DFT results

Ru2TaSn (I4/mmm) | DFT-r2SCAN | ε2^inter(0.5 eV): 1.4 | ε2^inter(0.75 eV): 4.5 | ε2^inter(1 eV): 4.8 | ε2^inter(1.25 eV): 6.8 | ε2^inter(1.5 eV): 12 | ε2^inter(2 eV): 20
Ni5 P3 Y1 (Cmcm) | DFT-r2SCAN | ε2^inter(3 eV): 11 | ε2^inter(5 eV): 6.9
Gd1 Ni3 (R3̄m) | DFT-r2SCAN | ε2^inter(3 eV): 13 | ε2^inter(5 eV): 7.5
B2 Pd3 Rh1 (C2/m) | DFT-r2SCAN | ε2^inter(0.5 eV): 36 | ε2^inter(0.75 eV): 27 | ε2^inter(1 eV): 28 | ε2^inter(1.25 eV): 36 | ε2^inter(1.5 eV): 21 | ε2^inter(2 eV): 17
Bi1 Mg1 O6 Te1 (P3̄1c) | DFT-r2SCAN | ε2^inter(3 eV): 2.2 | ε2^inter(5 eV): 0.97
Ca1 N6 Y3 Zr2 (C2/m) | DFT-r2SCAN | ε2^inter(3 eV): 4.3 | ε2^inter(5 eV): 4.6
La2 Rh1 Si3 (Fmmm) | DFT-r2SCAN | ε2^inter(0.5 eV): 49 | ε2^inter(0.75 eV): 35 | ε2^inter(1 eV): 23 | ε2^inter(1.25 eV): 17 | ε2^inter(1.5 eV): 17 | ε2^inter(2 eV): 19
Ba1 Ni12 P6 (R3̄m) | DFT-r2SCAN | ε2^inter(0.5 eV): 62 | ε2^inter(0.75 eV): 43 | ε2^inter(1 eV): 42 | ε2^inter(1.25 eV): 25 | ε2^inter(1.5 eV): 20 | ε2^inter(2 eV): 12
NiIr2Pt (Pmm2) | DFT-r2SCAN | ε2^inter(0.5 eV): 156 | ε2^inter(0.75 eV): 133 | ε2^inter(1 eV): 98 | ε2^inter(1.25 eV): 77 | ε2^inter(1.5 eV): 54 | ε2^inter(2 eV): 33
B2 C1 Ni2 Tm1 (I4/mmm) | DFT-r2SCAN | ε2^inter(3 eV): 13 | ε2^inter(5 eV): 5.4
Ge4 La1 Pt4 Y1 (P4mm) | DFT-r2SCAN | ε2^inter(3 eV): 9.1 | ε2^inter(5 eV): 8.1
As2 Hf4 P1 Sb1 (P6̄m2) | DFT-r2SCAN | ε2^inter(0.5 eV): 61 | ε2^inter(0.75 eV): 44 | ε2^inter(1 eV): 38 | ε2^inter(1.25 eV): 33 | ε2^inter(1.5 eV): 29 | ε2^inter(2 eV): 18
La5Cu2Zn5 (C2/m) | DFT-r2SCAN | ε2^inter(0.5 eV): 101 | ε2^inter(0.75 eV): 66 | ε2^inter(1 eV): 47 | ε2^inter(1.25 eV): 32 | ε2^inter(1.5 eV): 22 | ε2^inter(2 eV): 14
La1 Sn3 V1 (P6₃/mmc) | DFT-r2SCAN | ε2^inter(0.5 eV): 12 | ε2^inter(0.75 eV): 7.9 | ε2^inter(1 eV): 24 | ε2^inter(1.25 eV): 43 | ε2^inter(1.5 eV): 36 | ε2^inter(2 eV): 31
Ag1 Ba4 P1 (P4/mmm) | DFT-r2SCAN | ε2^inter(0.5 eV): 34 | ε2^inter(0.75 eV): 30 | ε2^inter(1 eV): 11 | ε2^inter(1.25 eV): 4.7 | ε2^inter(1.5 eV): 3.2 | ε2^inter(2 eV): 3.8
Zr5Pd4Zn (P4/mmm) | DFT-r2SCAN | ε2^inter(3 eV): 6.3 | ε2^inter(5 eV): 11